First-principles data

1. the reaction SiHCl* → SiH* + Cl* on Co(0001): harmonic transition-state theory on r²SCAN+rVV10//rev-vdW-DF2 (remark: the same calculation in rev-vdW-DF2 missed its lab check on barriers) log10 k$_{f}$(200 °C) in s⁻¹ 12.1, log10 k$_{f}$(300 °C) in s⁻¹ 12.1, log10 k$_{f}$(400 °C) in s⁻¹ 12.2, log10 of the backward rate constant in site⁻¹ s⁻¹ at 300 °C and unit coverages 7.5